According to rev-vdW-DF2, benzotriazole adsorbed on bare Mo(110) (0.89 intact molecules per nm²) has a shortest bond from adsorbate C to surface Mo of 2.20 Å.